Computed values

According to r2SCAN meta-GGA, BaInP (P4/nmm, #129) has a D(E) averaged from about 0.4 eV below to about 0.4 eV above EF of 0.251 states/eV per atom, a single-crystal elastic constant C11 of 57.84 GPa, a single-crystal elastic constant C12 of 25.71 GPa, a single-crystal elastic constant C13 of 9.34 GPa, a single-crystal elastic constant C33 of 88.07 GPa and a single-crystal elastic constant C44 of -0.01 GPa.
According to r²SCAN+D3(BJ), F substituting for C (site 3 of 5) in HfZr3MoC5 (R3m) (1 in 15) (remark: doubtful: it includes the strain energy of another functional's geometry) has a substitution energy E_sub of -3.48 eV.
According to r2SCAN meta-GGA, a (10-10) slab of Y6MnAs2 (P-62m, #189) (film thickness 13.5 Å) has a workfunction of 3.10 eV.
According to r2SCAN meta-GGA, Rb2InBiCl6 (R3, #146) has a ΔEf of -1.57 eV per atom.
At the HSE06 hybrid DFT level, ordered Hf0.5Ti0.5Si2 (Pmma, #51) shows a D(E) averaged from about 0.4 eV below to about 0.4 eV above EF of 0.209 states/eV per atom.
According to HSE06 hybrid DFT, a neutral O vacancy defect in MnPbTeO6 (P312, #149) (supercell size: 27 atoms) (remark: not the ground state) has a theoretical widest band gap in the vicinity of the Fermi level of 1.454 eV, a theoretical gap between the highest occupied and lowest unoccupied levels of 1.454 eV, a net magnetic moment of the simulation cell (spin only) of 9 μB and a largest on-site spin moment of 2.820 μB.
At the r2SCAN meta-GGA level, a substitutional Pb impurity at the Al site (11-fold site) in Pt2Al3 (P-3m1, #164) (1 in every 27 substituted) shows a substitution energy E_sub of 2.58 eV.
At the AM05 level, Pd2Bi (Cmc2_1, #36) (remark: doubtful: it includes the strain energy of another functional's geometry) shows a ΔEf of -0.17 eV per atom.
According to HSEsol, a neutral O self-interstitial in MnPt3O6 (Cmmm, #65) (supercell size: 30 atoms) (remark: not the ground state) has a theoretical widest band gap in the vicinity of the Fermi level of 1.053 eV, a theoretical gap between the highest occupied and lowest unoccupied levels of 1.053 eV, a net magnetic moment of the simulation cell (spin only) of 15 μB and a largest on-site spin moment of 4.382 μB.
According to PET-OMat-S (machine-learned potential), Si3Ge2Sn (Cm, #8) has a lowest ω_opt(Γ) (< 0 if imaginary) of 73.62 cm^-1.
According to r2SCAN meta-GGA, a substitutional Li impurity at the Ti site in NiAs-type TiSe (1 in every 18 substituted) has a D(E) averaged from about 0.4 eV below to about 0.4 eV above EF of 0.732 states/eV per atom.
At the r²SCAN+D3(BJ)-ATM level, RuAgO4 (P-1, #2) shows a D(E) averaged from about 0.4 eV below to about 0.4 eV above EF of 0.440 states/eV per atom.